Computed values

When InPtPd2 (P4/mmm) is calculated with LDA, the density of states within about 0.2 eV of the Fermi level is 0.788 states/eV per atom and the mean Fermi velocity is 3.711 10⁵ m/s.
We ran r2SCAN on Sc4As3Se (Cmmm) and found that its energy of formation is -1.72 eV per atom.
When FeAlF5 (Immm) is calculated with HSE06, the calculated band gap is 4.61 eV.
When CoSi (P21/c) is calculated with optB88-vdW, the density of states within about 0.2 eV of the Fermi level is 0.176 states/eV per atom.
When CaMgSbCl (R-3m) (constrained to the CaMgAsCl lattice) is calculated with DD-r²SCANH+SOC, the calculated smallest direct gap is 2.836 eV.
We ran vdW-DF2 on Mg2HgI4 (R-3m) and found that its calculated smallest direct gap is 3.161 eV.
We ran MACE-MPA-0 (machine-learned potential) on ScPtCuIn (F-43m) and found that its shear modulus (Hill average) is 34.31 GPa, its Young's modulus (Hill average) is 93.06 GPa, its elastic constant C11 is 124.3 GPa, its elastic constant C12 is 99.38 GPa, its elastic constant C44 is 65.65 GPa and its Poisson's ratio (Hill average) is 0.356.
We ran AM05 on Hf2TiS3 (P-62c) (remark: doubtful: it includes the strain energy of another functional's geometry) and found that its energy of mixing from TiS and HfS in the P-6m2 structure is 17.70 meV/atom.
We ran r2SCAN on Ti4ZrN4 (I4/m) (on the lattice of Hf4ZrN4) (remark: without LO-TO splitting) and found that its top optical phonon is 460 cm⁻¹.
When ScGe2BiSe5 (P3m1) is calculated with TASK, the density of states within about 0.2 eV of the Fermi level is 0.179 states/eV per atom.
We ran HSE12+SOC on Hg2Zn3S2Te3 (Imm2) and found that its volume is 27.2 Å³ per atom.
We ran HSE03 on Au5Ag (P2/m) and found that its calculated band gap is 0.00 eV.